Calculated properties

We ran HSE06 on a Sn substitutional on Ga complexed with a F interstitial defect in hexagonal GaN (charge +1, spin 1/2, about C1 symmetry, nucleus: Ga with 4 N at 1.92 to 1.97 Å, 1.94 Å from the atom with the most spin) (remark: the isotropic part lacks core polarization) and found that its principal ⁶⁹Ga hyperfine value (smallest in size) is -73.6 MHz, its principal ⁶⁹Ga hyperfine value (middle in size) is -75.4 MHz and its principal ⁶⁹Ga hyperfine value (largest in size) is -80.3 MHz.
We ran harmonic transition-state theory on RPBE//rev-vdW-DF2 on the loss of one H atom from adsorbed CH3OH to the Mo(321) surface, leaving CH3O* and H*, at a CH2CHCH2 precoverage of 2.7 per nm² (surface cell area 1.11 nm²) (remark: any barrier to entering the layer is left out) and found that its log10 of the reaction probability per collision from the gas (300 °C, if the layer doesn't block it) is -5.1.
We ran DD-PBE0 on HSE06 geometries on an In substitutional on Hf complexed with a Si substitutional on Hf in monoclinic HfO2 (charge 0, spin 1/2, about C1 symmetry, nucleus: O with 1 Si at 1.73 Å and 1 Hf at 2.22 Å, with the most spin) (remark: a lower, rearranged state exists) and found that its isotropic ¹⁷O hyperfine coupling a is -65.5 MHz, its axial ¹⁷O hyperfine coupling b (A∥ = a + 2b) is -82.6 MHz, its quadrupole coupling eQVzz/h of ¹⁷O is 8.36 MHz and its net spin on the atom (in its Voronoi cell) is 0.505 electrons.
We ran HSE06 (partly with r2SCAN force constants) + T-matrix on a B substitutional on Ga in beta-Ga2O3 [No. 12] (Ga(tet) site, q = 0, off-center B) (remark: not checked against measurements) and found that its lowest resonant phonon-scattering frequency (sharp or broad, from the scattering phase shifts) is 5.8 THz.
We ran r²SCAN on a Zn atom (bonded to 5 O; to 4 O without the defect; 3.71 Å from the defect) at an O vacancy holding one H (charge -1; as H on metal; the missing O was bonded to 2 In and 1 Zn; nearest metals In at 1.7 Å, Zn at 1.8 Å, In at 2.6 Å, Zn at 2.8 Å and In at 3.0 Å) in amorphous indium-zinc oxide (1:5 In:Zn) (remark: not checked against measurements; a learned potential made the glass; it may ionize in a larger cell; metals trap two of the electrons, and in HSE06 such forms are almost never as stable as charge +1; without the cell's charged background, about 0.2 eV higher per unit of positive charge; with the core hole its sign may differ) and found that its initial-state Zn 1s binding-energy shift (relative to its element's mean in the defect-free film) is -0.32 eV and its initial-state Zn 1s binding-energy shift (relative to the same atom without the defect) is -0.14 eV.
We ran HSE06 on an N dangling bond (backed by two Si) with added H near the interface of Si3N4 on the polar faces of Al0.25Ga0.75N (2.6 Å into the amorphous Si3N4 from interface 2, the N face, (000-1), of Al0.25Ga0.75N against Si3N4) (remark: one site in one model) and found that its net spin moment (charge state 0) is 0.00 μB.
When an O atom (bonded to 1 In and 2 Ga; 2.38 Å from the defect) at interstitial H (charge -1; as a hydroxyl; nearest metals In at 2.6 Å, Ga at 2.6 Å, In at 2.6 Å, In at 2.6 Å and Ga at 2.9 Å) in amorphous multicomponent oxide with In, Ga and Zn cations in a mole ratio of 3:2:1 is calculated with HSE06 on r2SCAN geometries (remark: such values missed their lab check; a learned potential made the glass; it may ionize in a larger cell; metals trap two of the electrons, and in HSE06 such forms are almost never as stable as charge +1), the quadrupole coupling C_Q of ¹⁷O is 4.13 MHz.
When pristine a-Al2O3 after substitution of S for 9.9 O/nm² (1.11 nm² surface cell) is calculated with r2SCAN+rVV10 (remark: a rebuilt layer, which a real surface needn't reach; one patch of a glass that a learned potential made; the slab may be too thin), the mean Bader charge (added S bonded to 3 Al, with at least one of those over 0.6 Å above it) is -1.58 e and the mean S-Al bond length (added S bonded to 3 Al, with at least one of those over 0.6 Å above it) is 2.338 Å.
We ran r²SCAN on a Cu substitutional on Al in zinc-blende AlP (remark: this charge state isn't settled) and found that its Bader charge of the Cu atom (defect charge +1) is 0.41 e and its Bader charge of the Cu atom (defect charge 0) is 0.39 e.
We ran RPBE ΔSCF on r2SCAN+rVV10 geometries on a Si atom (in ClHSi; bonded to H and Cl, and to 3 Co of the surface) of reacted SiH3Cl (split into ClH2Si (on Co) and H (on Co)) on clean (0001) surface of cobalt (adsorption density 1.19 nm⁻²) (remark: not checked against measurements; other products may be lower) and found that its core-level Si 2p3/2 binding-energy shift (relative to Si bonded to 3 H and Cl in gaseous SiH3Cl, after adding the adsorbate-free surface's work function) is -2.87 eV.
We ran ωB97M-V/C-PCM//B3LYP-D4 on the Si–N scission reaction between F⁻ and a water-solvated silicon nitride cluster (SiF3-NHSiF3) (1 M etchant, 3 more waters treated explicitly, associative channel, distinct from the lowest-lying path found) (remark: this method missed its lab check; ωB97M-V's Si-N barriers are far below those from measured etch rates) and found that its Gibbs energy barrier at 25 °C (largest rise from the reactants or any minimum reached first) is 57.7 kJ/mol.
We ran rev-vdW-DF2 on the H2O(a) + I(a) → HI(a) + OH(a) step on the Si termination of HfSi(210) (axis lengths b < c < a) (remark: this method missed its lab check; a lower minimum lies just before the saddle) and found that its activation barrier from the separately adsorbed reactants is 0.97 eV.
When N2O adsorbed on Ru(0001) precovered with 2.9 tmm per nm² (1.02 nm² cell, tmm: trimethylenemethane) is calculated with rev-vdW-DF2 (remark: this method missed its lab check on clean surfaces; an adsorbed state may be short-lived), the change in adsorption energy from the clean surface (positive if weaker) is 0.16 eV.
When interstitial Ag in β-Si3N4 [P63/m] (charge -2, spin 1/2, about Cs symmetry, nucleus: Si with 4 N at 1.80 to 1.92 Å and 1 Si at 2.37 Å, with the most spin, mean of 2 alike) is calculated with DD-PBE0 on HSE06 geometries (remark: this charge is never the stable one; the isotropic part lacks core polarization), the isotropic ²⁹Si hyperfine coupling a is -148 MHz and the axial ²⁹Si hyperfine coupling b (A∥ = a + 2b) is -22.5 MHz.
When an O atom (bonded to 2 In, 1 Ga and 1 Zn; 3.30 Å from the defect) at an O vacancy with one H 3.3 Å away (charge -1; as H on metal; the missing O was bonded to 3 In and 1 Zn; the metals nearest to the vacant site are In at 1.7 Å, In at 2.1 Å, In at 2.5 Å, In at 2.7 Å and Zn at 3.7 Å) in amorphous multicomponent oxide with In, Ga and Zn cations in a mole ratio of 3:1:2 is calculated with LAK on r2SCAN geometries (remark: such values missed their lab check; a learned potential made the glass; it may ionize in a larger cell; metals trap two of the electrons, and in HSE06 such forms are almost never as stable as charge +1), the quadrupole coupling C_Q of ¹⁷O is 3.08 MHz.
When an O vacancy holding one H (charge 0; as H on metal; the missing O was bonded to 1 In, 1 Ga and 1 Zn; nearest metals Ga at 1.7 Å, Zn at 1.9 Å, In at 2.5 Å, In at 3.7 Å and In at 3.9 Å) in amorphous multicomponent oxide with In, Ga and Zn cations in a mole ratio of 2:1:1 is calculated with HSE06 on r2SCAN geometries (remark: not checked against measurements; a learned potential made the glass; it may ionize in a larger cell; this form is never the stable one in HSE06), the standard deviation of the whole ESR pattern from In, Ga and H hyperfine splittings is 795.2 mT, the standard deviation of the whole ESR pattern from In, Ga and H hyperfine splittings (without the nucleus that adds most) is 22.9 mT and the participation ratio of the spin (as a share of a cell of about 170 atoms) is 0.020.
When one impact of a neutral 25 eV Xe atom on H-Si(100)(2×1) with one Si-H bond on each dimer atom (straight down the normal, aimed 1.92 Å off the Si atom sitting 1.2 Å below the top and 0.14 Å off the Si atom sitting 2.5 Å below the top, slab at 0 K, depth measured downward from the host's highest atom, negative above) is calculated with r2SCAN molecular dynamics (remark: one trajectory, not a mean), the gain in potential energy (at 1.3 fs) is -0.02 eV, the gain in potential energy (at 11.6 fs) is 0.03 eV, the gain in potential energy (at 22.3 fs) is 0.20 eV, the gain in potential energy (at 33.1 fs) is 0.63 eV, the gain in potential energy (at 44.1 fs) is 1.85 eV and the gain in potential energy (at 55.1 fs) is 4.78 eV.
When the aqueous equilibrium [Au(C2H3N3)(H2O)3]³⁺ + C2H3N3 ⇌ [Au(C2H3N3)2(H2O)2]³⁺ + H2O (ligand, in any protonation state: 1,2,4-triazole) is calculated with PBE0-D3(BJ)/SMD//B3LYP-D4 with 12 explicit outer waters (remark: the same calculation in ωB97M-V/SMD missed its lab check; the method's mean absolute error on like measurements is 3.3 log units), the log10 of the binding constant at 25 °C is 8.8.
We ran ωB97M-V//ωB97X-D3(BJ) on the gas-phase insertion Al(CH3CH(CH3)O)(CH3)2 + GeH2 → Al(CH3CH(CH3)O)(GeH2CH3)(CH3) and found that its reaction enthalpy at 298 K is -155.6 kJ/mol, its Gibbs energy of reaction at 100 °C and 1 bar is -90.8 kJ/mol, its Gibbs energy of reaction at 200 °C and 1 bar is -73.2 kJ/mol, its Gibbs energy of reaction at 300 °C and 1 bar is -55.6 kJ/mol and its Gibbs energy of reaction at 400 °C and 1 bar is -38.1 kJ/mol.
When Y on Ta's site in amorphous Ir45Ta55 (mean over sites) is calculated with PBEsol on r2SCAN geometries (remark: not checked against measurements; a learned potential made the glass; only 2 sites gave a value), the substitution energy (against bulk Y and bulk Ta) is 1.71 eV.
We ran rev-vdW-DF2 on an ordered monolayer of the alcohol C10H5F17O (R-OH → RO* + ½ H2, R = 1H,1H,2H,2H-perfluorodecyl) on (100) face of bare copper (2.25 × 10¹⁴ molecules/cm², 1 per cell) (remark: this kind of calculation missed its lab check) and found that its monolayer thickness (from the uncoated surface's top atom to the molecules', not counting H) is 10.0 Å.
When the reaction O-Sn(NMe2)3* + H2O2 → O-Sn(NMe2)2(OOH)* + HNMe2 (co-reactant's ligand exchange; following O-H* + Sn(NMe2)4 → O-Sn(NMe2)3* + HNMe2; the grafted Sn is bonded to one O of the surface) on α-cristobalite SiO2(101) surface with 4.9 single silanol groups/nm² (1.63 nm² supercell) is calculated with transition-state theory on RPBE//r2SCAN+rVV10 (remark: r2SCAN+rVV10 missed its lab check on barriers), the log10 of the rate of crossing the barrier in s⁻¹ (from the gas at 1 Torr, per free site, 300 °C) is -0.7, the log10 of the rate of crossing the barrier in s⁻¹ (from the gas at 1 Torr, per free site, 400 °C) is -0.7, the log10 of the rate constant of crossing the barrier in s⁻¹ (from the adsorbed state, 100 °C) is 7.0, the log10 of the rate constant of crossing the barrier in s⁻¹ (from the adsorbed state, 200 °C) is 7.9, the log10 of the rate constant of crossing the barrier in s⁻¹ (from the adsorbed state, 300 °C) is 8.4 and the log10 of the rate constant of crossing the barrier in s⁻¹ (from the adsorbed state, 400 °C) is 8.8.
When polar orthorhombic (Pca21) ZrO2 with Er on 6.25% of the cation sites and compensating vacancies on 1.56% of the O sites ((001) film at 0% biaxial strain, one quasi-random Zr30Er2O63 cell, uniform polarization reversal with the polar and spacer layers swapping roles) is calculated with r2SCAN+rVV10 (remark: this method missed its lab check; real films switch at far lower fields), the intrinsic coercive field from the path's steepest slope (forward) is 7.5 MV/cm and the intrinsic coercive field from the path's steepest slope (backward) is 5.8 MV/cm.
We ran optB88-vdW on rev-vdW-DF2 geometries on an ordered monolayer of the carboxylic acid C11H5F17O2 (R-COOH → RCOO* + ½ H2, R = 1H,1H,2H,2H-perfluorodecyl) on uncoated ZrN(100) substrate (3.82 × 10¹⁴ molecules/cm², 2 per cell) (remark: not checked against measurements; noisy by about 0.05 eV) and found that its work function of the uncoated surface is 2.70 eV.